Vanadium on the Ta site (site 2 of 3) in tetragonal Ta6Mo (space group I4/mmm) (1 in 30) was studied in HSE06, where its density of states within about 0.4 eV of the Fermi level equals 0.937 states/eV per atom. Within HSE06, the (010) monoclinic ScNb2O6 surface (space group P2_1/c) (4.8 Å film) (remark: doubtful: the k-points may have missed a band edge, or a crossing of bands) is found to have a computed smallest direct gap of 0.517 eV. La_Ba in trigonal Ba2CaS3 (space group P-3m1) (25% La) was studied in DD-r2SCANH (remark: doubtful), where its net spin moment of the cell equals 0.125 μB and its largest spin moment on one atom equals 0.038 μB. Within PBEsol, monoclinic Hf8Ni6CuAu (space group Cm) is found to have a formation energy of -0.45 eV/atom. Within r2SCAN+D3(BJ), the (001) surface of WPt12 (space group Im-3) (7.4 Å film) is found to have a work function of 5.59 eV. cubic Zr4Ag3Pd5Sn4 (space group P-43m) was studied in SCAN, where its density of states within about 0.4 eV of the Fermi level equals 0.307 states/eV per atom. Within PET-MAD-S 1.6 (machine-learned potential), the (0001) face of hexagonal titanium digermanide (TiGe2) (space group P6_222) (11.3 Å film) is found to have a surface energy of 1.48 J/m2. Sb_Se (site 3 of 3) in triclinic Nb2W2S5Se3 (space group P1) (1 in 6) was studied in r2SCAN+SOC (remark: doubtful: it includes the strain energy of another functional's geometry), where its substitution energy equals 2.17 eV. orthorhombic La5Si2Sb (space group Fmmm) was studied in vdW-DF3-opt1 (remark: doubtful: the cells may differ in a second way, such as a distortion that only some of them made, so their differences needn't come from the stated change), where its density of states within about 0.4 eV of the Fermi level equals 1.194 states/eV per atom. Within LDA, the (11-20) trigonal KCrOsO6 surface (space group P312) (7.6 Å film) (remark: not the ground state; doubtful: it includes the strain energy of another functional's geometry) is found to have a surface energy of 0.16 J/m2. Within vdW-DF-cx, Y3Rh4In7 (space group P-1) is found to have a density of states within about 0.4 eV of the Fermi level of 0.568 states/eV per atom. Neutral v_Te (site 3 of 4) in hexagonal Mo3VTe8 (space group P-6m2) (36-atom cell, from the pure elements) was studied in MACE-MPA-0 (machine-learned potential) (remark: doubtful: it includes the strain energy of another functional's geometry), where its formation energy equals 1.97 eV. tetragonal silver gallium sulfide was studied in PBEsol, where its elastic constant C44 equals 26.93 GPa, its Poisson's ratio (Hill average) equals 0.363, its longitudinal speed of sound in a polycrystal equals 4.608 km/s, its transverse speed of sound in a polycrystal equals 2.137 km/s and its elastic Debye temperature equals 260.0 K. As measured, AgGaS2 (I-42d) has a C44 of 24.1 GPa (chalcopyrite, Brillouin scattering), a Poisson's ratio of 0.37 and a Debye temperature of 255 K (T → 0 K). The (010) surface of RuIrCo3 (space group Imm2) (3.5 Å film) was studied in PBEsol, where its surface energy equals 3.02 J/m2. the (001) monoclinic Ti2V2C3 surface (space group C2/m) (4.9 Å film) was studied in r2SCAN (remark: doubtful: a missing or small moment may come from starting with too little spin, or none), where its work function equals 3.74 eV. Ta_Hf (site 2 of 2) in trigonal HfTiN2 (space group P-3m1) (16.7% Ta) was studied in PBEsol, where its density of states within about 0.4 eV of the Fermi level equals 0.363 states/eV per atom. V substituting for Fe in L12 Fe3Ga (space group Pm-3m) (1 in 24) was studied in PET-OMat-S (machine-learned potential), where its substitution energy equals 0.13 eV. tetragonal HfTiAu10Zn8 (space group I4/mmm) was studied in PBEsol (remark: doubtful: two programs disagree under PBEsol), where its magnetic moment equals 0.06 μB/atom. Se_Cl in tetragonal Rb2ZrClBr5 (space group I4mm) (1 in 4) was studied in DD-r2SCANH, where its net spin moment of the cell equals 1 μB and its largest spin moment on one atom equals 0.518 μB. Within HSE06+D3(BJ), a nanosheet of monoclinic TiSnS3Se (space group Cm) (2 layers) is found to have a computed band gap of 0.38 eV. the (10-11) trigonal MgBe2N2 surface (space group P-3m1) (6.8 Å film) was studied in r2SCAN, where its surface energy equals 1.22 J/m2. the (110) cubic MgRhPdZn surface (space group F-43m) (4.3 Å film) was studied in PBEsol, where its work function equals 4.29 eV. monoclinic LaTaN2O (space group P2_1/m) was studied in r2SCAN, where its volume equals 17.5 Å³/atom. Within OFR2, Pd2Sn (space group Pnma) is found to have a density of states within about 0.4 eV of the Fermi level of 0.353 states/eV per atom.